First-principles data

* pyrite-type PbO2 in Pa-3, Sc substituting for Pb, 1 in 8: HSE06 (remark: doubtful: it includes the strain energy of another functional's geometry) substitution energy E_sub -5.01 eV
* MgCdSn8Te10 in P4/m: SOGGA cell volume per atom 29.6 Å³ per atom
* AgP2VS6, neutral sulfur-site vacancy (v(S)) (site 1 of 3) in a sheet, 20-atom host supercell: rev-vdW-DF2+SOC (remark: not the ground state) DOS within ~0.4 eV of E_F 0.322 states/eV per atom, cell spin magnetic moment 2.02 Bohr magnetons, largest local spin magnetic moment μ_spin 1.218 Bohr magnetons, maximum absolute local orbital moment 0.020 Bohr magnetons
* Cs2OsO2F4 in C2/m, (010) surface plane, d_slab = 6.3 Å: PBEsol ionization potential 4.62 eV